Computed values

Within DFT (PBE), Mg5SnO6 in C2/m is found to have a cell volume per atom of 11 Å³/atom.
Within DFT (PBEsol), Cr$_{4}$AlSnC$_{2}$ in #187 (ε$_{biax}$ = +1.2% in the (0001) plane) is found to have a cell length a of 2.956 angstrom, a cell parameter along the c axis of 12.47 angstrom, a calculated density of 6.646 g/cm3, a mean nearest-neighbor separation of 2.161 angstrom, a min. C–1NN distance of 1.970 angstrom and a longest C–X distance (X = first-shell neighbor) of 1.978 angstrom.
Within DFT (PBE), Pb$_{5}$STe$_{4}$ in #139 (remark: without LO-TO splitting) is found to have an ω$_{max}$(Γ) of 175 1/cm.
anatase titanium(IV) oxide (+2% uniaxial deformation along [110], cell otherwise fixed) was studied in PET-OMat-S+D3(BJ) (machine-learned potential), where its lowest zone-center optical phonon frequency (negative if imaginary) equals 76.64 1/cm.
A sheet of VTe2 was studied in DFT (PBEsol), where its E$_{vac}$ − E$_{F}$ equals 4.6 eV.
SrAgOF in #129 was studied in PBE0@PBE, where its calculated minimum vertical band gap equals 2.258 eV.
Within MACE-MPA-0 (machine-learned potential), Lu$_{3}$LaB in #221 (remark: without LO-TO splitting) is found to have an ω$_{max}$(Γ) of 311 1/cm.
ZnCo$_{6}$P$_{4}$ in #187 was studied in DFT (PBEsol), where its formation enthalpy equals -0.6 eV per atom.